Cm(OH)₃ [P6₃/m, #176]
functional: r2SCAN meta-GGA
H 1s orbital occupancy per atom: 0.3
H 1s-band center vs. VBM (occupied states): -5.90 eV

GaMn₆ZrGe₅ [P-6m2, #187]
functional: r2SCAN meta-GGA
mean Bader atomic volume of zirconium: 14.3 Å3
mean Bader atomic volume of manganese: 11.6 Å3
mean Bader atomic volume of gallium: 15.7 Å3
mean Bader atomic volume of germanium: 17.0 Å3

PbLiBrF₂ [Cmcm, #63]
functional: r²SCAN shifted to the HSE06 gap
refractive index in the long-wavelength limit: 1.91
high-frequency dielectric constant: 3.63
n at 589 nm: 1.96
zero-frequency electronic birefringence Δn(0): 0.086
refractive-index anisotropy at 589 nm: 0.102
Abbe no.: 24

ZnPm₆Si₂S₁₄ [P3, #143]
functional: r2SCAN meta-GGA
Vzz at the Zn nucleus: 0.21 ×10²¹ V/m²
EFG asymmetry (Zn): 0.00
unsigned quadrupole coupling constant (QCC) of Zn: 0.621 MHz
frequency of the uppermost Zn NQR line: 0.186 MHz

Ni₆MnNb [P4/mmm, #123]
functional: r2SCAN meta-GGA
bulk modulus B: 204 GPa

Mg3Zn6Ga5 [Pmmn]
functional: r2SCAN meta-GGA
(ρλ)_max (worst transport axis): 24.3 ×10⁻¹⁶ Ω m²

Ir₅CuS₈ [F-43m, #216]
functional: r2SCAN meta-GGA
Cu–S nearest-neighbor distance: 2.30 angstrom
Ir–S nearest-neighbor distance: 2.31 angstrom

MoUNa₂O₆ [P2₁/c, #14]
functional: HSE06 hybrid DFT
calculated Eg^dir: 1.13 eV

RhAl₂C₄O₄Cl₇ [P-1, #2]
functional: r²SCAN+rVV10
mean Bader atomic volume of aluminum: 4.5 Å3
mean Bader atomic volume of rhodium: 19.1 Å3
mean Bader atomic volume of carbon: 9.5 Å3
mean Bader atomic volume of oxygen: 19.5 Å3
mean Bader atomic volume of chlorine: 34.2 Å3

Ba11Nb6S28 [P1]
functional: r²SCAN+rVV10
stiffness coefficient c45: -0.9 GPa
stiffness coefficient c46: -0.3 GPa
stiffness coefficient c56: 4.3 GPa

Ba2ZnGe3 [Fmmm]
functional: r2SCAN meta-GGA
average Bader charge of Ba: 1.21 e
average Bader charge of Zn: -0.11 e
average Bader charge of Ge: -0.77 e

SnBi₄Se₇ [P-3m1, #164]
functional: r²SCAN+rVV10
average Bader charge of Bi: 1.10 e
average Bader charge of Sn: 0.96 e
average Bader charge of Se: -0.76 e

Hg₇P₄Br₆ [P2₁/c, #14]
functional: r²SCAN+rVV10
energy separation ΔE to the next valence band: 0.00 eV

HfTaCo [Fmmm]
functional: r2SCAN meta-GGA
unsigned quadrupole coupling constant (QCC) of Ta: 621 MHz
frequency of the uppermost Ta NQR line: 132 MHz
Vzz at the Co nucleus: 0.93 ×10²¹ V/m²
EFG asymmetry (Co): 0.44
unsigned quadrupole coupling constant (QCC) of Co: 9.48 MHz
frequency of the uppermost Co NQR line: 1.99 MHz

Ta₄AlTe₆Se₂ [Imm2, #44]
functional: r²SCAN+rVV10
effective density of states for holes at T = 300 K: 1.5e+20 cm^-3
energy separation to the next valence band of the same spin: 0.33 eV
ΔE to VB top of opposite spin: 0.28 eV

Sn₃Pd₁₂Mn [P4/mmm, #123]
functional: r2SCAN meta-GGA
volume per atom: 15.8 Å³ per atom

RbBrF₆ [R-3m, #166]
functional: r²SCAN+SOC
valence-band spin splitting: 0.00 meV
spin-splitting parameter α of the valence band: 0.00 eV Å
spin splitting ΔCB: 0.00 meV
spin-splitting coefficient α for conduction electrons: 0.00 eV Å

ZnMn₈Nb₃ [Cm, #8]
functional: r2SCAN meta-GGA
logarithmic volume derivative of the magnetic moment: 1.79
bulk modulus B: 89.8 GPa

Pd₄CaSi₄ [P4₂/nmc, #137]
functional: r2SCAN meta-GGA
volume per atom: 16.5 Å³ per atom

PuScCa₂N₄ [P2/m, #10]
functional: r2SCAN meta-GGA
b-axis hole effective mass: 0.52 m_0
hole eff. mass (15° from bc-plane normal): 2.2 m_0
mh* (15° from c): 7.2 m_0

ZrCoSr₂O₆ [Fm-3m, #225]
functional: r²SCAN+U
volume per atom: 12.2 Å³ per atom

Cs₂ZnN₁₂ [Pca2₁, #29]
functional: r2SCAN meta-GGA
stiffness coefficient c44: 8.2 GPa
stiffness coefficient c55: 6.0 GPa
stiffness coefficient c66: 8.5 GPa

(H₃O)₂C₂O₂N₈ [C2/m, #12]
functional: r²SCAN+rVV10
formation energy per atom: -0.20 eV per atom

C20H13ClO3 [P-1]
functional: r²SCAN+rVV10
Cl 3p orbital occupancy per atom: 5.0
Cl 3p-band center vs. VBM (occupied states): -2.71 eV

SnMg₂ScC [P4/mmm, #123]
functional: r2SCAN meta-GGA
N(EF): 0.46 per eV per atom

SnPt₂LaSi [P4/nmm, #129]
functional: r2SCAN meta-GGA
Im ε_inter at ħω = 3 eV: 8.4
Im ε_inter at ħω = 5 eV: 8.9

Na2GaVF8 [Cmmm]
functional: r²SCAN+U shifted to the HSE06 gap
optical absorption edge at 1 μm⁻¹ (direct transitions only): 6.93 eV
calculated absorption onset relative to the band gap: 3.30 eV
optical absorption edge at 10 μm⁻¹ (direct transitions only): 7.20 eV
direct absorption coefficient at 589 nm: 0.00 per μm
maximum theoretical PV efficiency for a 0.5-micrometer-thick absorber (direct absorption only): 0.0 %

AlCuLaSrO₅ [Pbcm, #57]
functional: r²SCAN+U
formation energy per atom: -2.91 eV per atom

Mo₂DyCsO₈ [P2/c, #13]
functional: r2SCAN meta-GGA
Cs 5p orbital occupancy per atom: 6.0
Cs 5p-band center vs. VBM (occupied states): -5.95 eV
Dy 5d orbital occupancy per atom: 1.1
Dy 5d-band center vs. VBM (occupied states): -2.97 eV
Mo 4d orbital occupancy per atom: 3.4
Mo 4d-band center vs. VBM (occupied states): -3.74 eV

C₄H₁₀Cl₂FeN₂ [C2/c, #15]
functional: r²SCAN+rVV10
N 2p orbital occupancy per atom: 3.3
N 2p-band center vs. VBM (occupied states): -6.42 eV
H 1s orbital occupancy per atom: 0.5
H 1s-band center vs. VBM (occupied states): -6.64 eV
Fe 3d orbital occupancy per atom: 6.3
Fe 3d-band center vs. VBM (occupied states): -3.16 eV

NiCo₅Ti₄ [P4/mmm, #123]
functional: r2SCAN meta-GGA
N(EF): 0.51 per eV per atom

NbLaBa₂O₆ [R-3, #148]
functional: r2SCAN meta-GGA
average Bader charge of Ba: 1.58 e
average Bader charge of La: 2.10 e
average Bader charge of Nb: 2.87 e
average Bader charge of O: -1.35 e